First-principles data

- Hf4SnC2Se (P-6m2): MACE-MPA-0 (machine-learned potential) isotropic shear modulus μ (Hill approximation) 99.47 GPa, E$_{VRH}$ 248.5 GPa, C11 294.1 GPa, C12 104.5 GPa, C13 102.6 GPa, C33 279.2 GPa
- InAl4PAs4 (R3m), +1.5% uniaxial strain along [0001]: OFR2 volume per atom 23.4 Å^3/atom
- trigonal CsZnBiF$_{6}$ (P312), -1.5% biaxial strain in the (10-10) plane, other dimensions held: HSE06 theoretical band gap E$_{g}$ 5.92 eV
- orthorhombic CaNi$_{2}$P$_{2}$ (Fmmm), on the lattice of SmNi2P2: PBEsol N(E) within ~0.4 eV of E$_{F}$ 0.521 states/eV per atom, highest Gamma-point phonon wavenumber of the calculated cell 362.8 1/cm
- cubic Ni$_{7}$Ge (Fm$\bar{3}$m): MS1 theoretical band gap E$_{g}$ 0.00 eV
- orthorhombic ZrAl (Pnma): HSE12s volume per atom 19.3 Å^3/atom
- tetragonal YNiHgSn$_{2}$ (I$\bar{4}$m2): HISS volume per atom 22.1 Å^3/atom
- monoclinic BaCaAgAuBi$_{2}$ (C2/m): PBEsol volume per atom 28.4 Å^3/atom
- GaNbO4 (F-43m), +1.5% uniaxial strain along [110]: HSE06 theoretical band gap E$_{g}$ 6.55 eV
- CuV2O6 (P-1): r2SCAN volume per atom 12.3 Å^3/atom
- monoclinic ordered Mg$_{0.75}$Zn$_{0.25}$SiO$_{3}$ (C2): PBEsol bulk modulus 105 GPa
- SnHgSeTe (Pmc21): optB88-vdW E$_{form}$ -0.17 eV atom⁻¹